Simulation summary

formula & symmetry & system & theory & result \\
\hline
In4Pt4VTi3Li3 & R3m & - & r2SCAN+rVV10 & E_f -0.66 eV atom⁻¹ \\
Pb2TeF2 & I4/mmm & (101) surface plane & DFT (r2SCAN) & E_surf 0.25 J/m2 \\
La2SrSe2S2 & Fdd2 & - & hybrid DFT (HSE06) & mean atomic volume 25.7 Å³/atom \\
Nb3TaK4O8F8 & P2/c & - & r2SCANh & calculated E_g (with SOC) 3.80 eV; crystal density 4.02 g/cm^3; decomposition energy ΔE_d (compound minus competing phases) 24 meV/atom \\